Simulation summary

crystal & functional & formation enthalpy [eV per atom] \\
\hline
cubic AgRb$_{2}$SbCl$_{6}$ & r2SCAN & -1.47 \\